DFT results

Compound	Space group	Case	Theory	Remark	Result
HfSc2BaO6	P4/mmm	in the BaAl2HfO6 lattice	r²SCAN	-	mean nearest-neighbor separation 2.003 Å; average Sc-site bond length (6 nearest neighbors) 1.891 Å
tetragonal TiCaO3	I4/mcm	+1.5% strain along [110], no Poisson relaxation	HSE06	-	mean nearest-neighbor separation 2.044 Å; minimum distance from Ca to its nearest neighbors 2.443 Å; d_max from Ca to its first coordination shell 2.699 Å
ordered SnW0.5Mo0.5Se4	P3m1	strained +4.5% in shear between [0001] and [1-100]	rev-vdW-DF2	-	mean nearest-neighbor separation 2.641 Å; minimum distance from Se to its nearest neighbors 2.590 Å; d_max from Se to its first coordination shell 2.794 Å
Mo2Au2O7	P-1	-	PBEsol	doubtful	mean nearest-neighbor separation 1.838 Å; cell length b 7.109 Å; length of lattice vector c 8.468 Å
Ru2CoPtNi2	P4mm	on the lattice of Fe2CoPtNi2	PBEsol	-	mean nearest-neighbor separation 2.500 Å; average Ru-site bond length (12 nearest neighbors) 2.527 Å
ordered Ge1.5Si1.5C2	Imm2	strained +0.75% in shear between [010] and [100]	r²SCAN	-	mean nearest-neighbor separation 1.958 Å; minimum distance from C to its nearest neighbors 1.924 Å; d_max from C to its first coordination shell 2.009 Å
HgPbS2	P4/mmm	in the PbCdS2 lattice	r²SCAN	-	mean nearest-neighbor separation 2.864 Å; average Hg-site bond length (6 nearest neighbors) 2.866 Å
CuCaAsF	P4/nmm	in the SrCuAsF lattice	r²SCAN	-	mean nearest-neighbor separation 2.439 Å; average Ca-site bond length (4 nearest neighbors) 2.418 Å
Pb5SrTe6	C2/m	under biaxial strain of +3% in the (001) plane, other dimensions fixed	HSE06	-	mean nearest-neighbor separation 3.300 Å; minimum distance from Sr to its nearest neighbors 3.379 Å; d_max from Sr to its first coordination shell 3.387 Å
ZnNiFeTi	F-43m	in the TiFeNiAl lattice	PBEsol	-	mean nearest-neighbor separation 2.504 Å; average Zn-site bond length (8 nearest neighbors) 2.504 Å
Mg2HgZn2S5	I-4m2	on the lattice of Mg2HgZn2Se5	r²SCAN	-	mean nearest-neighbor separation 2.517 Å; average S-site bond length (4 nearest neighbors) 2.548 Å
In7Te	Fm-3m	uniaxially strained by -0.8% along [111]	r²SCAN	-	mean nearest-neighbor separation 3.385 Å; minimum distance from Te to its nearest neighbors 3.385 Å